With PET-MAD-S 1.6 (machine-learned potential), we obtain for RhRuSi₂Sr (I-4m2) a volume per atom of 18 Å³/atom.

Calculations on Si_Sn in Se₅Sn (C2/m) (1/6 substitution) with rVV10 yield a substitution energy of 0.3 eV.

Calculations on AlGa₂V₂ (P1) with v2-sregTM yield a calculated band gap of 0.0 eV.

With GGA-PBEsol, we obtain for HfZr3N2 (Amm2) a density of states within about 0.4 eV of the Fermi energy of 0.501 states/eV per atom.

With PBEsol+DMFT, we obtain for Zr2Ti4CrN7 (I4/mmm) (remark: not the ground state) a maximum dynamically screened moment of a d shell in the paramagnetic state of 2.488 Bohr magnetons and a maximum instantaneous local moment of a d shell of 2.905 Bohr magnetons.

With GGA-PBEsol, we obtain for Al₆Co₅IrTa₄ (Fmm2) an enthalpy of formation of -0.2 eV atom⁻¹.

Calculations on PPtS (P2₁3) with TM yield a calculated band gap of 0.0 eV.

With r2SCAN meta-GGA, we obtain for V_Sc⁰ (site 2 of 2) in C₂CuSbSc₄ (P-6m2) (supercell size: 32 atoms) an average outward breathing displacement of the defect's nearest neighbours of 0.097 Å and a largest atomic shift in the host crystal of 0.574 Å.

With GGA-PBEsol, we obtain for a (001) film of Y6Ru5Ag (about 7 Å thick ({110} on the underlying cubic axes), with Rh for the outermost Ru) a mean nearest-neighbour distance of 2.855 Å, a thickness between the outermost atoms of 5.022 Å and a minimum distance d_min from a substitution site to any atom in the rest of the slab of 2.766 Å.

Experimentally, SiO2 (phase not stated) has a band gap of 9.0 eV (indirect). Calculations on SiO2 (P-1) with TASK yield a calculated largest eigenvalue gap in the neighborhood of the Fermi level of 8.788 eV and a calculated energy separation between the highest filled and lowest empty states of 8.788 eV.

With r2SCAN+D3(BJ)-ATM, we obtain for the Na₂PtS₂ (010) surface (Immm) (13.2 Å thick film) an electron affinity χ of 4.2 eV.

With r2SCAN+rVV10, we obtain for the MoN₃Ta₂ (11-20) surface (P-6m2) (5.8 Å thick film) (remark: doubtful: it includes the strain energy of another functional's geometry) a surface formation energy of 3.1 J/m2.

When NiSi (Pnma) is measured, the work function is 4.7 eV. Calculations on the (100) surface of NiSi (Pmmn) (4.4 Å film) with GGA-PBEsol (remark: doubtful) yield a work function φ of 4.7 eV.

Calculations on the Bi₂MgSn (110) surface (I-42d) (7.1 Å thick film) with HSEsol yield a calculated lowest direct bandgap of 0.656 eV.

Calculations on CaS₂Y (P4/mmm) with HSE06 hybrid DFT (remark: doubtful: it includes the strain energy of another functional's geometry) yield an enthalpy of formation of -2.2 eV atom⁻¹.

In the lab, ZnSiAs2 (I-42d) shows a band gap of 1.7 eV (chalcopyrite, 300 K, direct). With DD-r2SCANH, we obtain for chalcopyrite ZnSiAs2 (I-42d) a calculated largest eigenvalue gap in the neighborhood of the Fermi level of 1.794 eV and a calculated energy separation between the highest filled and lowest empty states of 1.794 eV.

Calculations on S₈Se₂Sn₅ (C2/m) with DFT-LDA (remark: doubtful: the k-points may have missed a band edge, or a crossing of bands) yield a conduction-band effective mass of 0.38 m_e.

With HSE06 hybrid DFT, we obtain for the BPt₂ (010) surface (Pnnm) (8.4 Å thick film) (remark: doubtful) a density of states within about 0.2 eV of the Fermi energy of 0.201 states/eV per atom.

Calculations on Ag₂Pt₆Zn (Fmmm) with HISS yield a volume per atom of 15 Å³/atom.

Calculations on tetragonal AgCl₂Cs with HSE06 hybrid DFT yield a lattice parameter a of 5.107 Å, a c of 9.989 Å, a calculated density of 3.973 g cm⁻³, a mean nearest-neighbour distance of 2.821 Å and a shortest interatomic distance of 2.536 Å.

Calculations on C_O (site 3 of 4) in NbO₅V (Pnma) (1/20 substitution) with GGA-PBEsol yield a substitution energy of 8.0 eV.

Calculations on the CdGeK₂Se₄ (100) surface (I-4) (3.8 Å thick film) with HISS yield a calculated band gap of 2.8 eV.

With r2SCAN meta-GGA, we obtain for the half-Heusler RhSbTi (110) surface (6.4 Å thick film) a mean nearest-neighbour distance of 2.561 Å, a film thickness t from the outermost nuclear positions of 4.725 Å and a shortest interatomic distance of 2.449 Å.

With PBEsol+DMFT, we obtain for an isolated sheet of CF₂Ti₂ a maximum dynamically screened moment of a d shell in the paramagnetic state of 0.114 Bohr magnetons and a maximum instantaneous local moment of a d shell of 1.473 Bohr magnetons.

With r2SCAN meta-GGA, we obtain for W substituting for Ge in Cu2GeTe3 (Cm) (1 in 5) a lattice parameter a of 7.322 Å, a b-axis length of 12.63 Å, a c of 4.281 Å, a mean dopant-site bond length (CN = 4) of 2.576 Å and a relative change in volume per atom of -0.059 %.

Calculations on CaLaPTe (R3m) with GGA-PBEsol yield a bulk modulus B0 of 55 GPa.

With r2SCAN meta-GGA, we obtain for Ga substituting for In in Pd6InSb (P-6m2) (1 in 6) a lattice parameter a of 5.666 Å, a c of 4.589 Å, a mean dopant-site bond length (CN = 12) of 2.784 Å and a relative change in volume per atom of -0.636 %.

Calculations on Cu₂In₂S₃Se (C2) with GGA-PBEsol yield a bulk modulus B0 of 73 GPa.

Calculations on a (110)-oriented film of AgIr₂Mg₃ (~11 Å thick, indexed on the ordered crystal's axes, outermost Ag replaced by Pd) with GGA-PBEsol yield a density of states within about 0.2 eV of the Fermi energy of 0.513 states/eV per atom.

With PBEsol+DMFT, we obtain for Mn_Nb in double perovskite AlNbO₆Sr₂ (1/4 substitution) a maximum dynamically screened moment of a d shell in the paramagnetic state of 2.895 Bohr magnetons and a maximum instantaneous local moment of a d shell of 3.146 Bohr magnetons.

With PET-OMAD-S (machine-learned potential), we obtain for BiPt₁₄Si₂₀ (P1) (closely spaced dopants) (remark: doubtful: the cells may differ in a second way, such as a distortion that only some of them made, so their differences needn't come from the stated change) a pair binding energy (negative = bound) of 0.102 eV.

With HSE06 hybrid DFT, we obtain for Pd substituting for Nb in NbIr (P4/mmm) (1 in 16) a density of states within about 0.4 eV of the Fermi energy of 0.542 states/eV per atom.